Computed values

With r2SCAN, we obtain for Co4PdZn5 (P21) a net spin moment of 0.63 μB per atom. With r2SCAN, we obtain for trigonal MgCo₃Zn₂ (P3m1, trigonal) (remark: the magnetic order is undecided) a net spin moment of 0.91 μB per atom. Calculations on CuCo2Se3 (R3m) with r²SCAN+rVV10 yield a net spin moment of 0.00 μB per atom. With r2SCAN, we obtain for monoclinic W₂CuSn (Pm, monoclinic) a net spin moment of 0.00 μB per atom. Calculations on hexagonal MnFe₂Sb₃ (P6₃/mcm, hexagonal) with r2SCAN yield a net spin moment of 0.57 μB per atom. Calculations on AlHTe (P21/c) with r²SCAN+rVV10 yield a net spin moment of 0.00 μB per atom. Calculations on monoclinic GaSi₃N₅ (Cm, monoclinic) with r2SCAN yield a net spin moment of 0.00 μB per atom. With r²SCAN+rVV10, we obtain for hexagonal Ti₂V₃P₅ (P6₃/mmc, hexagonal) a net spin moment of 0.00 μB per atom. Calculations on rock salt indium nitride (Fm3̄m, cubic) with r2SCAN yield a net spin moment of 0.00 μB per atom. With r²SCAN+D4, we obtain for ZnSb2 (P-3m1) a net spin moment of 0.00 μB per atom. Calculations on cubic ordered Ta₀.₅Nb₀.₅Ir₃ (Fm3̄m, cubic) with r2SCAN yield a net spin moment of 0.00 μB per atom. Calculations on TiWO4 (P21/m) with r2SCAN yield a net spin moment of 0.00 μB per atom.